HfZrSe4 in P-4m2 (at 1 GPa) was studied in PET-OMAD-S (machine-learned potential), where its volume per atom equals 23 Å³/atom.

A freestanding sheet of HfPtS<sub>2</sub>Te<sub>2</sub> (+3% uniaxial strain in its plane, at right angles to a shortest lattice vector, other dimensions held) was studied in GGA-PBEsol (remark: doubtful), where its work function Φ equals 4.5 eV.

SnHgSeTe in No. 6 (+0.8% biaxial strain in the (100) plane) was studied in rVV10, where its lattice parameter a equals 4.294 angstrom, its b-axis length equals 4.365 angstrom, its lattice constant c equals 12.63 angstrom, its ρ<sub>calc</sub> equals 7.377 g/cm3, its ⟨d<sub>NN</sub>⟩ equals 2.946 angstrom and its minimum first-shell distance around Te equals 3.028 angstrom.

Within r²SCAN, cubic perovskite KTaO<sub>3</sub> (-3% biaxial strain in the (001) plane, other dimensions held) is found to have a strain energy of 44.58 meV atom⁻¹ and a half-trace of the in-plane stress tensor (compression negative) of -19.80 GPa.

B2 RuAl in Pm-3m (+1.2% uniaxial strain along [001]) was studied in SevenNet-l3i5 (machine-learned potential), where its strain energy equals 1.394 meV atom⁻¹ and its uniaxial stress σ (positive in tension) equals 2.711 GPa.

ordered In<sub>0.5</sub>Al<sub>1.5</sub>BN<sub>3</sub> in No. 156 was studied in GGA-PBEsol, where its m<sub>e</sub>* equals 0.49 m0.

CoCdCr4O8 in F-43m (on the lattice of CoZnCr4O8) was studied in mBJ, where its highest spin magnetic moment among all atomic sites equals 2.795 Bohr magnetons.

Within GGA-PBEsol, Ta<sub>2</sub>NbPAs<sub>2</sub> in No. 6 is found to have a N(E) within ~0.2 eV of E<sub>F</sub> of 0.424 states/eV per atom.